Computed values

* Al2C2Cr3Ta [No. 156]: DFT (PBEsol) ΔH_f -0.27 eV atom⁻¹